Li2PmYS4 (P2/m); r2SCAN (remark: 4f levels left out); formation energy relative to the convex hull 6 meV/atom; ρ 3.69 g/cm3